Computed values

formula; system; functional; remark; result
Ge dangling bond back-bonded to two Ge and one O near the SiO₂/Ge(001) interface; 0.6 Å into the Ge from interface 1, total charge +1, reaction: Ge-H → bare Ge + H in a nearby bond; r2SCAN + harmonic transition-state theory; "one path at one site in one model; a carrier stays in the bands, so the reacting atoms have another charge; only H's modes are counted; no tunnelling; not checked against measurements"; "kinetic isotope effect on the forward rate, hydrogen over deuterium (at 125 °C) 1.9; kinetic isotope effect on the forward rate, hydrogen over deuterium (at 400 °C) 1.6; kinetic isotope effect on the reverse rate, hydrogen over deuterium (at 125 °C) 1.5; kinetic isotope effect on the reverse rate, hydrogen over deuterium (at 400 °C) 1.4"
vacant oxygen site near the boundary between the Al₂O₃ overlayer and indium-terminated InP(001); 0.1 Å into the amorphous Al2O3 from interface 1, the upper cation-terminated (001) face of InP against Al2O3, total charge 0, reaction: the O vacancy + H2 → 2 H on its cations; r2SCAN + harmonic transition-state theory; "one path at one site in one model; only H's modes are counted; no tunnelling; not checked against measurements"; "kinetic isotope effect on the forward rate, hydrogen over deuterium (at 125 °C) 3.4; kinetic isotope effect on the forward rate, hydrogen over deuterium (at 400 °C) 2.5"
an O vacancy near the interface of amorphous HfO2 on amorphous SiO2 (model 2); 5.3 Å into the amorphous SiO2 from interface 1, total charge 0, reaction: Si-Si + HF → Si-F + H-Si; r2SCAN + harmonic transition-state theory; "one path at one site in one model; only H's modes are counted; no tunnelling; not checked against measurements"; "kinetic isotope effect on the forward rate, hydrogen over deuterium (at 125 °C) 3.1; kinetic isotope effect on the forward rate, hydrogen over deuterium (at 400 °C) 2.2; kinetic isotope effect on the reverse rate, hydrogen over deuterium (at 125 °C) 2.0; kinetic isotope effect on the reverse rate, hydrogen over deuterium (at 400 °C) 1.6"
Ge dangling bond bonded to two Si atoms and one Ge atom near the interface between SiO₂ and fully relaxed Si₀.₅Ge₀.₅(001); 0.5 Å into the Si0.5Ge0.5 from interface 2, total charge 0, reaction: Ge-H → bare Ge + H on a nearby anion; r2SCAN + harmonic transition-state theory; "one path at one site in one model; only H's modes are counted, with one too many at the saddle; no tunnelling; the same calculation in HSE06 missed its lab check"; "kinetic isotope effect on the forward rate, hydrogen over deuterium (at 125 °C) 1.3; kinetic isotope effect on the forward rate, hydrogen over deuterium (at 400 °C) 1.2"
V_O near the GeO₂/Ge(001) interface; 0.6 Å into the amorphous GeO2 from interface 1, total charge 0, reaction: among the atoms of Ge-Ge + NH3, a step that breaks N-H and forms Ge-H; r2SCAN + harmonic transition-state theory; "one path at one site in one model; a more direct path may be much lower; an end point may not be fully relaxed; the path dips below its start; only H's modes are counted; no tunnelling; not checked against measurements"; "kinetic isotope effect on the forward rate, hydrogen over deuterium (at 125 °C) 4.7; kinetic isotope effect on the forward rate, hydrogen over deuterium (at 400 °C) 2.5"
regular Al–O bond near the Al₂SiO₅/GaN(0001) interface; 1.1 Å into the amorphous Al2SiO5 from interface 2, the N face, (000-1), of GaN against Al2SiO5, total charge 0, reaction: Al-O + H2 → Al-H + H-O; r2SCAN + harmonic transition-state theory; "one path at one site in one model; the bonds that change differ from those named; only H's modes are counted, with one too many at the saddle; no tunnelling; not checked against measurements"; "kinetic isotope effect on the forward rate, hydrogen over deuterium (at 125 °C) 0.9; kinetic isotope effect on the forward rate, hydrogen over deuterium (at 400 °C) 1.0"
O vacancy near the interface of HfO2/SiO2 on Si(001) (model 2); 0.5 Å into the amorphous SiO2 from interface 1, the upper (001) face of Si against SiO2, total charge 0, reaction: Si-Si + H2O → Si-OH + H-Si; r2SCAN + harmonic transition-state theory; "one path at one site in one model; the bonds that change differ from those named; only H's modes are counted; no tunnelling; not checked against measurements"; "kinetic isotope effect on the forward rate, hydrogen over deuterium (at 125 °C) 4.5; kinetic isotope effect on the forward rate, hydrogen over deuterium (at 400 °C) 2.6; kinetic isotope effect on the reverse rate, hydrogen over deuterium (at 125 °C) 2.1; kinetic isotope effect on the reverse rate, hydrogen over deuterium (at 400 °C) 1.7"
Si dangling bond backed by two O and one Si near the SiO₂/Si(111) interface; 1.4 Å into the amorphous SiO2 from interface 1, total charge +1, reaction: Si-H + H in a bond of the channel → bare Si + H2; r2SCAN + harmonic transition-state theory; "one path at one site in one model; the reactants have a lower arrangement; only H's modes are counted; no tunnelling; the same calculation in HSE06 missed its lab check"; "kinetic isotope effect on the forward rate, hydrogen over deuterium (at 125 °C) 3.4; kinetic isotope effect on the forward rate, hydrogen over deuterium (at 400 °C) 2.1"
regular O atom near the interface of SiO2 on the polar faces of 4H-SiC; 0.9 Å into the amorphous SiO2 from interface 1, the Si face, (0001), of 4H-SiC against SiO2, total charge +1, reaction: H in a bond of the channel → H on the interface's O; r2SCAN + harmonic transition-state theory; "one path at one site in one model; the reactants have a lower arrangement; only H's modes are counted; no tunnelling; not checked against measurements"; "kinetic isotope effect on the forward rate, hydrogen over deuterium (at 125 °C) 2.9; kinetic isotope effect on the forward rate, hydrogen over deuterium (at 400 °C) 2.0"
In DB (neighbors: 2 As, 1 O) near the Al₂O₃/InAs(001) interface (In-terminated InAs); 0.7 Å into the InAs from interface 2, the lower cation-terminated (001) face of InAs against Al2O3, total charge +1, reaction: In-H + H on an anion → bare In + H2; r2SCAN + harmonic transition-state theory; "one path at one site in one model; only H's modes are counted, with one too many at the saddle; no tunnelling; not checked against measurements"; "kinetic isotope effect on the forward rate, hydrogen over deuterium (at 125 °C) 1.6; kinetic isotope effect on the forward rate, hydrogen over deuterium (at 400 °C) 1.2"
O vacancy near the interface of SiO₂ on polar Al₀.₂₅Ga₀.₇₅N surfaces; 1.1 Å into the amorphous SiO2 from interface 2, the N face, (000-1), of Al0.25Ga0.75N against SiO2, total charge 0, reaction: Si-Si + H2 → Si-H + H-Si; r2SCAN + harmonic transition-state theory; "one path at one site in one model; only H's modes are counted; no tunnelling; not checked against measurements"; "kinetic isotope effect on the forward rate, hydrogen over deuterium (at 125 °C) 1.7; kinetic isotope effect on the forward rate, hydrogen over deuterium (at 400 °C) 1.9; kinetic isotope effect on the reverse rate, hydrogen over deuterium (at 125 °C) 3.0; kinetic isotope effect on the reverse rate, hydrogen over deuterium (at 400 °C) 2.1"
threefold-coordinated Ga atom with one dangling bond and three N neighbours, near the interface between SiO₂ and the polar faces of GaN; 0.7 Å into the GaN from interface 1, the Ga face, (0001), of GaN against SiO2, total charge 0, reaction: among the atoms of Ga-H + NH3, a step that breaks Ga-H and N-H and forms Ga-N and H-H; r2SCAN + harmonic transition-state theory; "one path at one site in one model; a more direct path may be much lower; only H's modes are counted; no tunnelling; not checked against measurements"; "kinetic isotope effect on the forward rate, hydrogen over deuterium (at 125 °C) 2.9; kinetic isotope effect on the forward rate, hydrogen over deuterium (at 400 °C) 2.0; kinetic isotope effect on the reverse rate, hydrogen over deuterium (at 125 °C) 1.5; kinetic isotope effect on the reverse rate, hydrogen over deuterium (at 400 °C) 1.6"
Ge dangling bond bonded to two Si atoms and one Ge atom near the interface between SiO₂ and fully relaxed Si₀.₂₅Ge₀.₇₅(001); 0.9 Å into the Si0.25Ge0.75 from interface 1, total charge 0, reaction: Ge-H + HF → Ge-F + H2; r2SCAN + harmonic transition-state theory; "one path at one site in one model; an end point may not be fully relaxed; only H's modes are counted; no tunnelling; not checked against measurements"; "kinetic isotope effect on the forward rate, hydrogen over deuterium (at 125 °C) 4.0; kinetic isotope effect on the forward rate, hydrogen over deuterium (at 400 °C) 2.5; kinetic isotope effect on the reverse rate, hydrogen over deuterium (at 125 °C) 2.6; kinetic isotope effect on the reverse rate, hydrogen over deuterium (at 400 °C) 2.2"
near-interface O vacancy in HfO₂/SiO₂/strained Si₀.₅Ge₀.₅(001) (in-plane lattice constant of Si); 0.3 Å into the Si0.5Ge0.5 from interface 1, the upper (001) face of Si0.5Ge0.5 against SiO2, total charge 0, reaction: Si-Si + HF → Si-F + H-Si; r2SCAN + harmonic transition-state theory; "one path at one site in one model; an end point may not be fully relaxed; more than one step, with one saddle converged; the path dips below its start; only H's modes are counted; no tunnelling; not checked against measurements"; "kinetic isotope effect on the forward rate, hydrogen over deuterium (at 125 °C) 4.1; kinetic isotope effect on the forward rate, hydrogen over deuterium (at 400 °C) 2.4"
Ga dangling bond with two As and one O back-bond near the Al₂O₃/cation-terminated In₀.₅Ga₀.₅As(001) interface; 0.5 Å into the In0.5Ga0.5As from interface 2, the lower cation-terminated (001) face of In0.5Ga0.5As against Al2O3, total charge -1, reaction: Ga-H + H in a bond of the channel → bare Ga + H2; r2SCAN + harmonic transition-state theory; "one path at one site in one model; the bonds that change differ from those named; only H's modes are counted; no tunnelling; not checked against measurements"; "kinetic isotope effect on the forward rate, hydrogen over deuterium (at 125 °C) 2.5; kinetic isotope effect on the forward rate, hydrogen over deuterium (at 400 °C) 1.8; kinetic isotope effect on the reverse rate, hydrogen over deuterium (at 125 °C) 4.2; kinetic isotope effect on the reverse rate, hydrogen over deuterium (at 400 °C) 2.8"